First-principles data

DFT-PBE gives the tantalum selenide Ta2Se5 (space group Pmm2, no. 25) a density of 6.749 g/cm³, a mean distance to the nearest neighbour of 2.479 Å, a lattice constant a of 4.927 Å, a lattice constant b of 9.417 Å, a lattice constant c of 8.027 Å and a mean distance from the Se site to its first shell of neighbours of 2.560 Å.